Simulation summary

Q: What does DFT (r2SCAN) give for Mg3ZrIr4 [Im-3m]?
A: The colour CIELAB (L*) is 79, the colour CIELAB (a*) is -2, the colour CIELAB (b*) is 0.00 and the colour CIELAB (C*) is 2.

Task: estimate the DFT (r2SCAN) result for Pd5Pt2Cu5 [C2/m].
Answer: colour CIELAB (L*) 83, colour CIELAB (a*) 1, colour CIELAB (b*) 4 and colour CIELAB (C*) 5